DFT results

YMgIr [P-62m] by r2SCAN meta-GGA => real dielectric function ε1(633 nm) -1.9, ε2 at 633 nm 23
C12H18N2O2 [P21/c] by r2SCAN+rVV10 => CBM effective mass 13.00 m₀
K2CaH3F [Immm] by r2SCAN meta-GGA => hole mass parallel to the c-axis 1.4 m₀, hole effective mass along the a axis 2.2 m₀, effective hole mass parallel to b 9.7 m₀
SrZrP2 [R3m] by r2SCAN meta-GGA => real dielectric function ε1(633 nm) 0.08, ε2 at 633 nm 9.8
Ti8WBi2 [C2/m] by r2SCAN meta-GGA => 6p orbital population per Bi atom (occupied states) 3.8, Bi 6p-band center vs. EF (occupied states) -3.86 eV
CaMg2Al [Cmcm] by r2SCAN meta-GGA => elastic constant C11 75.6 GPa, elastic constant C12 20.5 GPa, elastic constant C13 33.9 GPa, elastic constant C22 80.5 GPa, elastic constant C23 16.8 GPa, elastic constant C33 52.2 GPa
YSc2Pd9 [P4/mmm] by r2SCAN meta-GGA => worst-axis ρ0λ 15.6 ×10⁻¹⁶ Ω m²
Zr3NbAl2 [P-3m1] by r2SCAN meta-GGA => modulus of rigidity 61.3 GPa, modulus of elasticity in tension 157 GPa, Poisson's coefficient ν 0.28, ρ 5.92 g/cm^3, bulk modulus 118 GPa, universal anisotropy index (5G_V/GR + KV/KR − 6) 0.24